Computed values

WNb10 (No. 12), on the lattice of WMo10 by r2SCAN meta-GGA → mean NN distance 2.716 angstrom, mean bond length between the Nb site and its 8 nearest neighbours 2.732 angstrom
Ge2Ga2Te5 (No. 164) by MN12-SX → calculated energy band gap 0.00 eV
V2Mn3Co (No. 166) by OFR2 → electronic DOS in a window of about ±0.2 eV centered on the Fermi energy 1.149 states/eV per atom
Co3Zn2Ge (No. 164) by PET-OMat-S (machine-learned potential) (remark: without LO-TO splitting) → highest phonon wavenumber at q = 0 (without LO–TO splitting) 266 cm^-1
Co5Pd3 (No. 160), at 5 GPa by r²SCAN+rVV10 → magnetic moment 1.33 Bohr magnetons per atom
In2Cu2BiSb (P-4m2), at 2 GPa by r2SCAN meta-GGA (remark: doubtful: the k-mesh, or the interpolation on it, may be too coarse) → electronic DOS in a window of about ±0.2 eV centered on the Fermi energy 0.456 states/eV per atom
IrAg7 (No. 225), at 3 GPa by HLE17 → electronic DOS in a window of about ±0.2 eV centered on the Fermi energy 0.292 states/eV per atom
VPt4Ni3Si4 (No. 6) by SevenNet-0 (machine-learned potential) → ΔEf -0.64 eV per atom
Ta2Mo4C3 (No. 12), -2.4% biaxial strain in the (001) plane by DFT (PBEsol) → mean atomic volume 12.3 Å³/atom
Fr5BrClI3 (P-1), P1 order with 42% unlike pairs by PET-MAD-S 1.6 (machine-learned potential) → ΔEf -1.88 eV per atom
LiAlSnSe4 (No. 82) by HSE06 hybrid DFT → mean atomic volume 26.9 Å³/atom
ZrSn3S7Te (No. 156) by r²SCAN+rVV10 → electronic DOS in a window of about ±0.4 eV centered on the Fermi energy 0.163 states/eV per atom
LaLi3Al2 (No. 191) by PET-MAD-S 1.6 (machine-learned potential) → mean atomic volume 21.0 Å³/atom
LiCaLuF6 (No. 143) by SG4 (remark: doubtful: the differences between the cells may be largely numerical noise or rounding) → conduction-band effective mass 0.55 mₑ
BaSrZr2O6 (No. 123) by rigid-ion Morse (force field) → mean atomic volume 14.6 Å³/atom
Cs3Rb3Bi2 (P3m1), +1.6% biaxial strain in the (0001) plane, other dimensions held by HSE06 hybrid DFT → calculated smallest valence-to-conduction band gap at the same k-point 0.401 eV, E_strained − E_unstrained 2.076 meV/atom, half-trace of the in-plane stress tensor (compression negative) 0.364 GPa